First-principles data

Crystal & Symmetry & System & Method & Result \\
\hline
LaBiGeN2O2 & P3m1, No. 156 & - & r²SCAN & directional harmonic mean hole mass ⟨1/m_h*⟩⁻¹ 1.030 m_e \\
LiBGeO4 & I-4 & +0.5% biaxial strain in the (110) plane & GGA-PBEsol & computed bandgap 4.60 eV \\